clean Mo(110), reaction Ru(tmm)(CO)3 → C7H5O3Ru* + H* (by C-H scission; Ru(tmm)(CO)3 = tricarbonyl(trimethylenemethane)ruthenium) at a full inhibitor layer of 3-hexyne (bound by hexyne → C6H9* + ½ H2; 3.3 per nm²), in-plane cell area 1.54 nm² by rev-vdW-DF2//r2SCAN+rVV10 (remark: not checked against measurements) => ΔE‡ relative to the separated reactants 2.11 eV, activation barrier from the adsorbed state 2.53 eV, transition-state destabilization by the inhibitor (positive if raised), inhibited minus uninhibited surface at their respective best sites 6.71 eV, ΔEr for forming the adsorbed products from the non-interacting reactants 0.74 eV
amorphous SiO2 with 4.1 OH per nm², reaction [C2H3O2]* + HfI4 → I* + [C2H3O2]HfI3 at a full inhibitor layer of acetic acid (bound by AcOH + OH* → C2H3O2* + H2O; 3.4 per nm²), 1.45 nm² cell by r2SCAN+rVV10 (remark: not checked against measurements; one patch of a glass that a learned potential made; the slab has a lower form) => ΔE‡ relative to the separated reactants 0.49 eV, activation barrier from the adsorbed state 2.00 eV, ΔEr for forming the adsorbed products from the non-interacting reactants -0.59 eV, energy of the separated products relative to the separated reactants 0.24 eV
amorphous Al₂O₃ with 7.2 OH per 100 Å² of surface, reaction InMe3 → InMe2* + Me* (InMe3 = trimethylindium), in-plane cell area 1.11 nm² by HSE06-D3(BJ)//r2SCAN+rVV10 (remark: r2SCAN+rVV10 missed its lab check on barriers; one patch of a glass that a learned potential made; the slab has a lower form) => ΔE‡ relative to the separated reactants -0.93 eV
organosilicate glass (SiCOH) with two methyl groups to three Si (modelled as Si27C18O45H54), reaction Si-O + H2O → Si-OH + H-O of one molecule with one Si-O bond, at one 1.63 Å bond picked for a low transition state, with the attacked Si bonded to 4 O, and the leaving O to 2 Si at an angle of 126° to the bond by r2SCAN on r2SCAN+rVV10 geometries (remark: barely checked against measurements; the glass is a bond-switching model; probably about 0.2 eV too low, to judge by coupled cluster on molecules) => transition state energy ETS (referenced to the free gas and pristine glass) 1.02 eV, activation energy relative to the molecule's lowest-energy state next to the bond 1.34 eV
clean Ru(0001), reaction Ru(dmbd)(CO)3 → C9H9O3Ru* + H* (by C-H scission; Ru(dmbd)(CO)3 = tricarbonyl(2,3-dimethylbutadiene)ruthenium) at a full inhibitor layer of trimethoxy(propyl)silane (bound by Si(nPr)(OMe)3 → SiC6H15O3* + ½ H2; 1.9 per nm²), in-plane cell area 1.57 nm² by rev-vdW-DF2//r2SCAN+rVV10 (remark: not checked against measurements; an unconfirmed saddle; the inhibitors move aside, over an unknown barrier) => ΔE‡ relative to the separated reactants 1.14 eV, activation barrier from the adsorbed state 1.56 eV, transition-state destabilization by the inhibitor (positive if raised), inhibited minus uninhibited surface at their respective best sites 4.32 eV
amorphous SiC:H with a hydrogen content of 42 at.% (simulation cell Si₄₀C₄₄H₆₀), reaction Si-Si + H2O → Si-OH + H-Si of one molecule with one Si-Si bond, lowest value found among bonds of this type by PBE0-D3(BJ) on r2SCAN+rVV10 geometries (remark: barely checked against measurements; the glass is a bond-switching model; probably about 0.2 eV too low, to judge by coupled cluster on molecules) => transition state energy ETS (referenced to the free gas and pristine glass) 1.42 eV
NH₂/NH-terminated amorphous Si₃N₄ (4.3 NH₂/nm², 4.3 NH/nm²), reaction [C5H7O2]* + MoO2Br2 → Br* + [C5H7O2]MoO2Br at a full inhibitor layer of acetylacetone (enol) (bound by Hacac + NH2* → C5H7O2* + NH3; 3.4 per nm²), in-plane cell area 1.16 nm² by optB88-vdW//r2SCAN+rVV10 (remark: not checked against measurements; a higher saddle may lie on the way; its edge-sharing tetrahedra may be unusually reactive; one patch of a glass that a learned potential made; the slab has a lower form) => ΔE‡ relative to the separated reactants 2.35 eV, activation barrier from the adsorbed state 3.34 eV
clean W(110), reaction Hf(NEtMe)4 → C12H31HfN4* + H* (by C-H scission; Hf(NEtMe)4 = tetrakis(ethylmethylamido)hafnium) at a full inhibitor layer of (dimethylamino)trimethylsilane (bound by SiMe3(NMe2) → SiC5H14N* + ½ H2; 2.0 per nm²), less one molecule per cell,, in-plane cell area 1.48 nm² by r2SCAN+rVV10 (remark: not checked against measurements) => ΔE‡ relative to the separated reactants -1.71 eV, activation barrier from the adsorbed state 0.44 eV, transition-state destabilization by the inhibitor (positive if raised), inhibited minus uninhibited surface at their respective best sites 1.70 eV, ΔEr for forming the adsorbed products from the non-interacting reactants -3.41 eV
clean Cu(111), reaction [C8H17S]* + HfCp(NMe2)3 → NMe2* + [C8H17S]Hf(C5H5)(NMe2)2 (HfCp(NMe2)3 = (cyclopentadienyl)tris(dimethylamido)hafnium) at a full inhibitor layer of 1-octanethiol (bound by OctSH → C8H17S* + ½ H2; 6.1 per nm²), less one molecule per cell,, in-plane cell area 1.48 nm² by r2SCAN+rVV10 (remark: not checked against measurements; a lower path may exist; from a constrained structure, not a true saddle) => ΔE‡ relative to the separated reactants 5.79 eV, activation barrier from the adsorbed state 6.36 eV
clean TiN(100), reaction MoO2Cl2 → MoO2Cl* + Cl* at a full inhibitor layer of butylphosphonic acid (bound by BuPO3H2 → PC4H10O3* + ½ H2; 5.6 per nm²), in-plane cell area 1.78 nm² by rev-vdW-DF2//r2SCAN+rVV10 (remark: not checked against measurements; from a constrained structure, not a true saddle; its electronic state is in doubt) => ΔE‡ relative to the separated reactants 6.10 eV, activation barrier from the adsorbed state 6.53 eV, transition-state destabilization by the inhibitor (positive if raised), inhibited minus uninhibited surface at their respective best sites 9.35 eV
bare Pt(111), reaction Mo(C6H6)2 → C12H11Mo* + H* (by C-H scission), 1.07 nm² cell by RPBE//r2SCAN+rVV10 (remark: r2SCAN+rVV10 missed its lab check on barriers; crowded by its periodic images; its electronic state is in doubt) => ΔE‡ relative to the separated reactants 1.39 eV
amorphous HfO₂ with 6.7 OH per 100 Å² of surface, reaction [C6H6N]* + Ru(tmm)(CO)3 → [C6H6N]Ru(tmm)(CO)2* + CO (Ru(tmm)(CO)3 = tricarbonyl(trimethylenemethane)ruthenium) at a full inhibitor layer of aniline (bound by aniline + OH* → C6H6N* + H2O; 4.2 per nm²), in-plane cell area 1.19 nm² by ωB97M-V//r2SCAN+rVV10 (remark: not checked against measurements; from a constrained structure, not a true saddle; one patch of a glass that a learned potential made) => ΔE‡ relative to the separated reactants 3.69 eV, activation barrier from the adsorbed state 4.22 eV
bare silicon (001) wafer surface, 2×1 reconstructed, reaction PH3(g) → PH2* + H* (dissociative adsorption) at neighbouring atoms of two dimers in one row (bare Ge and bare Ge), in-plane supercell area 2.36 nm² by RPBE//r2SCAN+rVV10 (remark: r2SCAN+rVV10 missed its lab check on barriers; a higher saddle may lie on the way; the path was followed in a higher electronic state) => ΔETS with reactants at infinite separation as reference 0.42 eV, reverse barrier 1.07 eV
amorphous TiO₂ with 4.1 OH per 100 Å² of surface, reaction O-H* + Ru(EtCp)2 → O-Ru(EtCp)* + EtCpH (Ru(EtCp)2 = bis(ethylcyclopentadienyl)ruthenium) at a full inhibitor layer of 3-hexyne (bound by hexyne + H* → C6H11*; 2.7 per nm²), in-plane cell area 1.46 nm² by optB88-vdW//r2SCAN+rVV10 (remark: not checked against measurements; an unconfirmed saddle; one patch of a glass that a learned potential made) => ΔE‡ relative to the separated reactants 2.26 eV, activation barrier from the adsorbed state 3.18 eV, transition-state destabilization by the inhibitor (positive if raised), inhibited minus uninhibited surface at their respective best sites 2.24 eV